Crystal & Functional & Barrier height for holes going from the film to the substrate [eV] & Barrier height for electrons going from the substrate to the film [eV] \\
\hline
tetragonal TeO$_2$ (100) deposited on columbite MgNb$_2$O$_6$ (110) & r²SCAN+rVV10 with HSE06 band edges & 1.23 & 0.17 \\